{"formula": "Ir thermal ALD on Ir(111) with Ir(C2H4)2(acac) as precursor and B2H6 as co-reactant", "case": "doses: 10 Pa for 2 s then 100 Pa for 10 s, with 5 s purges, acac: acetylacetonate", "xc": "a mean-field microkinetic model on optB88-vdW//rev-vdW-DF2 (worse than guessing on published processes)", "remark": "this model missed its lab check; the model has no sink for the precursor's carbon, so any that stays limits growth; saturation is unsure, as dense layers rebuild the surface; no growth of Ir, with solid B favoured; that may be false, as this functional puts deposition too far uphill; not yet steady", "net growth per cycle (GPC) of Ir at 100 °C [atoms/nm²]": 0.0095}
{"formula": "thermal ALD of IrSi on Si-terminated IrSi(011) (axes b < a < c) from IrCp(CO)2, then Si2Cl6, then H2", "case": "doses: 10 Pa for 2 s then 100 Pa for 10 s then 100 Pa for 10 s, with 5 s purges", "xc": "a mean-field microkinetic model on r2SCAN+rVV10//rev-vdW-DF2 (worse than guessing on published processes)", "remark": "this model missed its lab check; growth from the precursor alone may be false; the precursor already loosens a ligand as it lands; the model has no sink for the precursor's carbon, so any that stays limits growth; no growth of IrSi; that may be false, as this functional puts deposition too far uphill; not yet steady", "net growth per cycle (GPC) of Ir at 200 °C [atoms/nm²]": 0.00, "net growth per cycle (GPC) of Si at 200 °C [atoms/nm²]": 0.00, "net growth per cycle (GPC) of Ir at 300 °C [atoms/nm²]": 0.017, "net growth per cycle (GPC) of Si at 300 °C [atoms/nm²]": 0.028}